GeSi2N4 [P21/m], +1% biaxial strain in the (001) plane by vdW-DF → average electron effective mass 0.50 m_e